Computed values

crystal & space group & case & method & result \\
\hline
O6SbSr2Ta & Fm-3m & at p = 6 GPa & r2SCAN & calculated smallest direct gap 1.308 eV \\
La3NbO7 & Cmcm & ε_[010] = +2.4%, uniaxial & HSE06 & calculated smallest direct gap 4.650 eV; energy relative to the unstrained cell 3.468 meV/atom; uniaxial stress, positive in tension 3.255 GPa \\